Calculated properties

PBEsol predicts that orthorhombic platinum monosilicide (-3.6% isotropic strain within the (001) plane) (remark: doubtful: the k-mesh, or the interpolation on it, may be too coarse) has a density of states within about 0.2 eV of the Fermi level of 0.246 states/eV per atom.